MS-B86bl predicts that cubic V4SiSe8 (F-43m, cubic) has a mean density of states in a window of roughly ±0.4 eV centred on EF of 0.439 states/eV per atom, a spin polarization near the Fermi level of 88.12 % and a maximum site-projected spin moment of 1.976 μ_B. PBEsol predicts that MnFe2Sn (P4/mmm) has a mean density of states in a window of roughly ±0.4 eV centred on EF of 1.029 states/eV per atom, a spin polarization near the Fermi level of -0.39 %, a maximum site-projected spin moment of 2.810 μ_B, a magnetocrystalline anisotropy energy (positive for an easy axis) of -0.059 meV/atom, a magnetocrystalline anisotropy energy density (positive for an easy axis) of -0.740 MJ/m³ and an element-resolved orbital moment for the most magnetic element of 0.023 μ_B. HSE06+D3(BJ) gives trigonal Hf3Ti2Se9Te (P3m1, trigonal) (under uniaxial strain of -3% in the [11-20] direction) (remark: doubtful: the average over energy may be far from the value at the Fermi level itself, and can even change the other way) a mean density of states in a window of roughly ±0.4 eV centred on EF of 0.143 states/eV per atom. rev-vdW-DF2 gives trigonal TiMo3Se2Te6 (P3m1, trigonal) (under biaxial strain of -1.5% in the (0001) plane) a mean density of states in a window of roughly ±0.4 eV centred on EF of 0.385 states/eV per atom, a strain energy per atom of 5.176 meV/atom and an avg. in-plane stress (+ = tension) of -2.196 GPa. PBEsol predicts that orthorhombic Cu2CoGaSe4 (Fmm2, orthorhombic) (all spins aligned parallel) has a mean density of states in a window of roughly ±0.4 eV centred on EF of 0.535 states/eV per atom, a spin polarization near the Fermi level of -6.71 % and a maximum site-projected spin moment of 1.804 μ_B. TM predicts that Ru6Al4SiGe (C2/m) (+1% uniaxial strain along [100]) has a mean density of states in a window of roughly ±0.4 eV centred on EF of 0.571 states/eV per atom, a strain energy per atom of 1.313 meV/atom and a uniaxial stress (+ tensile, − compressive) of 3.298 GPa. HSE06 gives monoclinic Pd2TeSe3 (Pc, monoclinic) a mean density of states in a window of roughly ±0.4 eV centred on EF of 0.462 states/eV per atom. r2SCAN predicts that cubic La6BiSe8 (Fm-3m, cubic) has a mean density of states in a window of roughly ±0.4 eV centred on EF of 0.547 states/eV per atom.